DFT results

Formula & System & Theory & Remark & Lower bound on log₁₀(r_TiN(100)/r_SiO$_2$) at 250 °C & Lower bound on log₁₀(r_TiN(100)/r_SiO$_2$) at 350 °C & log10(r_TiN(100)/r_SiO$_2$) upper bound (250 °C) & log10(r_TiN(100)/r_SiO$_2$) upper bound (350 °C) \\
\hline
bare TiN(100) against amorphous SiO$_2$ terminated by 4.1 OH per nm² & initial uptake of trimethylaluminium with no inhibitor, precursor pressure at the surface 10 Pa & transition-state theory on optB88-vdW//r²SCAN+rVV10 (no better than guessing on published processes) & r2SCAN+rVV10 missed its lab check on sticking probabilities; first steps on ideal surfaces, not a film's selectivity; one patch of a glass that a learned potential made; the limits are for a further step that takes 1 s or no time; the slab has a lower form; this approach missed its lab check on selectivity; uptake on TiN(100) may be too high & -6.0 & -6.1 & 0.0 & -3.3 \\